DFT results

compound	space group	theory	formation energy per atom [eV per atom]
Mg3PCl3	Pm-3m	PET-OMAD-S (machine-learned potential)	-1.42
PdAgZnIn	F4̄3m, cubic	DFT-r2SCAN	-0.27
double perovskite Ba₂LuNbO₆	-	DFT-r2SCAN	-3.41
Ge₃P₄	P4̄3m, cubic	PET-OMAD-S (machine-learned potential)	0.02